Simulation summary

We ran scalar-relativistic MP2 on the isolated neutral Mg–Hf diatomic system (head-on impact, CM-frame energies, lowest electronic state obtained) (remark: not checked against measurements) and found that its apsis of the collision at 300 eV is 0.753 angstrom, its apsis of the collision at 1000 eV is 0.535 angstrom and its apsis of the collision at 3000 eV is 0.3691 angstrom.

We ran scalar-relativistic r²SCAN on the isolated neutral Ti–Ir diatomic system (head-on impact, CM-frame energies, lowest electronic state obtained) (remark: not checked against measurements) and found that its apsis of the collision at 300 eV is 0.846 angstrom, its apsis of the collision at 1000 eV is 0.632 angstrom and its apsis of the collision at 3000 eV is 0.452 angstrom.